transition-state theory on r2SCAN+rVV10 gives the reaction C2H5S* → C2H5* + S* at a full inhibitor layer of diethyl disulfide (bound by Et2S2 → 2 C2H5S*; 2.6 per nm²) on Mo (110), bare (1.54 nm² cell) (remark: this method missed its lab check on layers' densities and losses; with estimated vibrations) an Arrhenius activation energy of the forward reaction at 250 °C of 0.46 eV, a log10 of the forward-reaction A-factor (in 1/s) at 250 °C of 13.2, a log10 of the forward reaction rate constant in s⁻¹, T = 250 °C of 8.8 and a log10 of the one-way (forward) rate per site in s⁻¹ at 250 °C, with no reverse reaction of 8.8. transition-state theory on r2SCAN+rVV10 gives the reaction C8H11O3Si* + H* → C8H12O3Si at a full inhibitor layer of trimethoxy(phenyl)silane (bound by SiPh(OMe)3 + H* → SiC8H11O2* + CH4O; 2.5 per nm²) on amorphous HfO2 with 6.7 OH per 100 Å² of surface (1.19 nm² cell) (remark: this method missed its lab check on layers' densities and losses; an unconfirmed saddle; one patch of a glass that a learned potential made; with estimated vibrations) an Arrhenius activation energy of the forward reaction at 250 °C of 1.20 eV, a log10 of the forward-reaction A-factor (in 1/s) at 250 °C of 13.0, a log10 of the forward reaction rate constant in s⁻¹, T = 250 °C of 1.4 and a log10 of the reverse rate constant in s⁻¹ at 250 °C of 7.7.